DFT results

When Bi2CdCaSr (Cmc2_1, no. 36) is calculated with r2SCAN+rVV10 shifted to the HSE06 gap, the refractive index along the a axis at 589 nm is 4.63, the b-axis refractive index at 589 nm is 4.65 and the index of refraction for c-polarized light (589 nm) is 4.57.

When C12H10BrNO (P-1, no. 2) is calculated with r2SCAN+rVV10 shifted to the HSE06 gap, the principal refractive index at 589 nm (18° from a) is 1.61, the refractive index (589 nm, 46° from c) is 1.82 and the n(589 nm) at 41° from the b axis is 2.18.

When Ca3Sr3As4P2 (P-62m, no. 189) is calculated with r2SCAN+rVV10 shifted to the HSE06 gap, the RI at 589 nm (polarization ⊥ c) is 2.82 and the index of refraction for c-polarized light (589 nm) is 3.88.

When V3OF11 (P1, no. 1) is calculated with r2SCAN+U+rVV10 shifted to the HSE06 gap, the refractive index along the a axis at 589 nm is 1.75, the b-axis refractive index at 589 nm is 1.76 and the refractive index along c* at a wavelength of 589 nm is 1.89.

We ran r2SCAN shifted to the HSE06 gap on Sc2YK3S6 (C2/m, no. 12) and found that its refractive index along c* at a wavelength of 589 nm is 2.22, its b-axis refractive index at 589 nm is 2.38 and its refractive index along the a axis at 589 nm is 2.38.

When AgTl2Br2Cl2 (Pmm2, no. 25) is calculated with r2SCAN+rVV10 shifted to the HSE06 gap, the refractive index along the a axis at 589 nm is 2.03, the b-axis refractive index at 589 nm is 2.09 and the index of refraction for c-polarized light (589 nm) is 1.97.

We ran r2SCAN shifted to the HSE06 gap+SOC on thallous borohydride (Imm2, no. 44) and found that its refractive index along the a axis at 589 nm is 2.04, its b-axis refractive index at 589 nm is 2.00 and its index of refraction for c-polarized light (589 nm) is 1.99.

When VCsI3 (P6_3/mmc, no. 194) is calculated with r2SCAN+U+rVV10 shifted to the HSE06 gap, the RI at 589 nm (polarization ⊥ c) is 2.02 and the index of refraction for c-polarized light (589 nm) is 2.05.

We ran r2SCAN+U shifted to the HSE06 gap on NiZnF5 (P2_1/c, no. 14) and found that its index of refraction for c-polarized light (589 nm) is 1.60, its b-axis refractive index at 589 nm is 1.89 and its refractive index at 589 nm normal to the bc plane is 1.91.

When CrYS3 (Pnma, no. 62) is calculated with r2SCAN shifted to the HSE06 gap, the refractive index along the a axis at 589 nm is 3.12, the b-axis refractive index at 589 nm is 3.13 and the index of refraction for c-polarized light (589 nm) is 3.23.

When TiFeLaCaO6 (Pc, no. 7) is calculated with r2SCAN+U shifted to the HSE06 gap, the refractive index (589 nm, 45° from c) is 2.29, the b-axis refractive index at 589 nm is 2.30 and the principal refractive index at 589 nm (10° from a) is 2.31.

When ReHg2Br8 (C2/m, no. 12) is calculated with r2SCAN+rVV10 shifted to the HSE06 gap, the principal refractive index at 589 nm (16° from a) is 2.41, the n(589 nm) at 15° from the b axis is 2.46 and the refractive index (589 nm, 3° from c) is 2.67.